Simulation summary

Pt$_2$TiLi (space group P4/mmm)
functional: MACE-MPA-0 (machine-learned potential)
heat of formation: -0.85 eV per atom

ordered Cs$_{0.25}$Rb$_{0.75}$Na$_{0.5}$Li$_{0.5}$Te (space group Fmm2)
functional: PBEsol+D3(BJ)
remark: doubtful: it includes the strain energy of another functional's geometry
heat of formation: -1.11 eV per atom